{"formula": "B19 Ba3 O7", "sg": "Pmn21, orthorhombic", "xc": "DFT (r2SCAN)", "formation energy [eV per atom]": -1.4}
{"formula": "Al1 Cl4 O2 W1", "sg": "Cmcm, orthorhombic", "xc": "r2SCAN+U+rVV10", "formation energy [eV per atom]": -1.7}
{"formula": "Lu1 O7 Pt1 Rb1 Te1", "sg": "Ima2, orthorhombic", "xc": "DFT (PBEsol)", "formation energy [eV per atom]": -1.6}
{"formula": "Cs7 Li1 Sn8", "sg": "Pa-3, cubic", "xc": "DFT (r2SCAN)", "formation energy [eV per atom]": -0.4}
{"formula": "Ag3 Hf1 O5 Rh1", "sg": "Cmcm, orthorhombic", "xc": "DFT (r2SCAN)", "formation energy [eV per atom]": -1.3}
{"formula": "LaTi7O12", "sg": "Cc", "xc": "r2SCAN+U", "formation energy [eV per atom]": -3.2}
{"formula": "Au1 Sb1 V1", "sg": "P4/nmm, tetragonal", "xc": "r2SCAN+rVV10", "formation energy [eV per atom]": -0.2}
{"formula": "Au3 Ir2", "sg": "P4/nmm, tetragonal", "xc": "DFT (PBEsol)", "formation energy [eV per atom]": 0.0}
{"formula": "YRhGaSb3", "sg": "I4/mmm", "xc": "r2SCAN+rVV10", "formation energy [eV per atom]": -0.7}
{"formula": "Ba2 Be1 O5 Sr2", "sg": "I-42m, tetragonal", "xc": "DFT (r2SCAN)", "formation energy [eV per atom]": -2.9}
{"formula": "Be4P2Te", "sg": "P42/nmc", "xc": "r2SCAN+rVV10", "formation energy [eV per atom]": -0.3}
{"formula": "SrCaTiGeO6", "sg": "Pc", "xc": "DFT (r2SCAN)", "formation energy [eV per atom]": -3.0}
{"formula": "N2 Nb2 Zr1", "sg": "P63/mmc, hexagonal", "xc": "DFT (PBEsol)", "formation energy [eV per atom]": -1.3}
{"formula": "Cu1 Ga3 O6", "sg": "R3, rhombohedral", "xc": "DFT (r2SCAN)", "formation energy [eV per atom]": -1.7}
{"formula": "Hf1 Mn2 Se4", "sg": "C2/m, monoclinic", "xc": "r2SCAN+rVV10", "formation energy [eV per atom]": -1.1}
{"formula": "Co5 P2 Si1", "sg": "P-4m2, tetragonal", "xc": "r2SCAN+rVV10", "formation energy [eV per atom]": -0.4}